Computed values

When HfZn3Al3 in #166 is calculated with r²SCAN+SOC, the density of states within about 0.4 eV of the Fermi level is 0.315 states/eV per atom.

When GaSe in #225 is calculated with hybrid DFT (HSE06) (remark: doubtful), the density of states within about 0.4 eV of the Fermi level is 0.348 states/eV per atom.

When a (110)-oriented slab of CrTi2Te4 (~7 Å thick, indexed on the ordered crystal's axes) is calculated with DFT (PBEsol), the work function is 4.70 eV.

We ran DFT-LDA on InAl2PSb2 in P3m1 and found that its elastic constant C33 is 117.9 GPa, its elastic constant C44 is 26.82 GPa, its Poisson's ratio (Hill average) is 0.282, its Vickers hardness (empirical estimate) is 4.521 GPa, its longitudinal speed of sound in a polycrystal is 4.666 km/s and its transverse speed of sound in a polycrystal is 2.572 km/s.